Calculated properties

We ran HSE06 on r²SCAN geometries on an In atom (neighbours O at 2.14, 2.15, 2.16, 2.18, 2.19 and 2.20 Å; nearest metal Zn at 2.95 Å; 3.23 Å from the defect) at an O vacancy with one H 2.7 Å away (charge 0; as H on metal; the missing O was bonded to 1 In, 1 Ga and 1 Zn; the metals nearest to the vacant site are In at 2.0 Å, Zn at 2.1 Å, Zn at 2.3 Å, Zn at 3.1 Å and In at 3.2 Å) in am-InGaZnO₄ (remark: not checked against measurements; a learned potential made the glass; the structure isn't a minimum in HSE06; it may ionize in a larger cell; this method's Ga and In couplings were 30 to 70% too small in two measured radicals; the isotropic part lacks core polarization; this form is never the stable one in HSE06) and found that its isotropic hyperfine constant A_iso of ¹¹⁵In is 100 MHz, its ¹¹⁵In A-tensor principal value (smallest by absolute value) is 99.0 MHz, its principal ¹¹⁵In hyperfine coupling constant of intermediate magnitude is 99.0 MHz and its ¹¹⁵In HFCC (largest-magnitude principal component) is 102 MHz.